{"compound": "O vacancy with added N near the amorphous Al2O3/amorphous InGaZn4O7 interface", "system": "d_int = 1.9 Å (in a-Al2O3, from interface #1)", "method": "r2SCAN", "remark": "one site in one model; one charge is only metastable; the glass itself may hold the carrier; includes a wider rearrangement of the stack; the same calculation in HSE06 missed its lab check", "transition level above valence band of amorphous InGaZn4O7 (+5/+4) [eV]": -0.46}
{"compound": "O vacancy with added N near the amorphous HfO2/amorphous InGaZn4O7 interface", "system": "d_int = 0.9 Å (in a-InGaZn4O7, from interface #2)", "method": "TASK", "remark": "one site in one model; a metastable level in HSE06; the defect moves or rebonds away from this site; includes a wider rearrangement of the stack; the same calculation in HSE06 missed its lab check", "transition level above valence band of amorphous InGaZn4O7 (+3/+2) [eV]": 1.12}